DFT results

Task: estimate the hybrid DFT (HSE06) result for rutile titanium(IV) oxide.
Answer: calculated E<sub>g</sub>^dir 3.399 eV
Measurements on TiO2 (P42/mnm) find a smallest direct gap of 3.2 eV (rutile).

Task: estimate the HSE06@PBE result for a sheet of Sb4Se3Te3 (Pm) (2 layers).
Answer: calculated E<sub>g</sub>^dir 0.624 eV